First-principles data

compound, space group, case, theory, remark, result, observed
rhombohedral germanium dibromide, No. 166, -, r²SCAN+D4, -, magnetic moment 0.00 μ_B/atom, -
tetragonal CsHgCl3, No. 139, -, HSE06, -, theoretical bandgap energy 1.35 eV, -
rhombohedral Tl2AcAuTe3, No. 160, -, HSE06, -, theoretical minimum vertical gap between the valence and conduction bands 0.39 eV, -
Li3Al2, R-3m, -, "phonons alone in r²SCAN, at 300 K", -, electron mean free path λ (300 K) 16.6 nm, -
monoclinic NbOBrCl, No. 5, -, r2SCAN, -, magnetic moment 0.00 μ_B/atom, -
monoclinic Hg2UO4, No. 10, -, r²SCAN+D4, -, atomic volume 18.0 Å3/atom, -
orthorhombic CuZn3, No. 62, -, r2SCAN, -, atomic volume 13.2 Å3/atom, -
monoclinic YScCl3, No. 12, "gap: HSE06, wavelength: 1550, thickness: 500", "r²SCAN+rVV10 with independent particles and HSE06's gap, at long wavelengths", -, static refractive index in the independent-particle approximation 2.75; zero-frequency birefringence at the independent-particle level 0.211, -
monoclinic titanium dioxide, No. 14, -, r2SCAN, -, formation enthalpy -3.31 eV atom⁻¹, "TiO2 (rutile, P42/mnm): formation enthalpy = -944 kJ/mol, or -3.261 eV/atom (298 K)"
hexagonal HfZr6Sn3B8, No. 187, -, r2SCAN, -, "phonon-limited resistivity at room temperature along the most conductive direction (r2SCAN) 8.70 uOhm cm; ratio of the largest to the smallest principal resistivity calculated with r2SCAN 1.89; electrical resistivity due to phonon scattering at 77 K, calculated with Ziman's formula and the r2SCAN functional 1.19 uOhm cm; temperature coefficient of the phonon-limited resistivity at room temperature in r2SCAN 0.411 % per K; r2SCAN Drude scattering time τ at room temperature 24.2 fs; ħω_p (r²SCAN) 4.43 eV", -
orthorhombic CsSb2ClF6, No. 44, -, r²SCAN+rVV10, -, magnetic moment 0.00 μ_B/atom, -
Hg2AlF5·2H2O, I4cm, -, HSE06, -, theoretical bandgap energy 4.09 eV, -
monoclinic ScTh2Te4, No. 12, -, "r²SCAN+rVV10, from the optical spectrum", -, free-carrier plasma frequency ω_p 2.06 eV, -
cubic CuIn2, No. 225, -, PBEsol, -, ρ 7.94 g/cm3; DOS at E_F 0.33 per eV per atom, -
LuYPtAg, F-43m, -, "r²SCAN, from the optical spectrum", -, free-carrier plasma frequency ω_p 5.46 eV, -
tetragonal Rb4BaAs2Se, No. 140, -, "an optimally tuned hybrid (PBE-based, with a spin-orbit correction)", -, theoretical band gap indirectness (E_dir − E_g) from the optimally tuned hybrid 0.46 eV, -
cubic Ca2PdPt, No. 225, -, "phonons alone in PBEsol, at 300 K", -, electron mean free path λ (300 K) 30.5 nm, -
tetragonal CaCuF4, No. 140, -, PBEsol+U, -, electronic part of the relative permittivity (ε_el) 2.55; wavenumber of the softest optical phonon 95 cm⁻¹; highest Γ-point phonon frequency including LO–TO splitting 552 cm⁻¹; total width of the hyperbolic bands 201 cm⁻¹; lowest polar transverse optical phonon frequency ω_TO 102 cm⁻¹, -
hexagonal barium molybdate, No. 174, -, r2SCAN, -, magnetic moment 0.00 μ_B/atom, -
hexagonal Hf4InC2S, No. 187, -, PBEsol, -, phonon-limited electrical resistivity at room temperature in the lowest-resistivity direction 14.65 uOhm cm; resistivity anisotropy ρ_max/ρ_min 2.43; ρ_ph(77 K) from Ziman's resistivity formula 2.54 uOhm cm; phonon-limited (1/ρ)(dρ/dT) at room temperature 0.39 % per K; Drude relaxation time at room temperature 26.0 fs; plasma frequency (PBEsol) 3.21 eV, -
orthorhombic Cs2SrGeO4, No. 31, -, r2SCAN, without LO-TO splitting, ω_max(Γ) 785 cm⁻¹, -
rhombohedral thallium(I) iodate, No. 160, -, "r²SCAN, of the electrons alone, at long wavelengths", -, linear birefringence 0.162; n 2.130, "TlIO3 (phase not stated): refractive index = 1.81 (at 1064 nm, along c, 298 K)"
cubic Sc2TcAg, No. 225, -, r2SCAN, -, magnetic moment 0.00 μ_B/atom, -
AgGa, R-3m, -, anisotropic Eliashberg theory in PBEsol, -, anisotropic Eliashberg T_c 2.6 K, -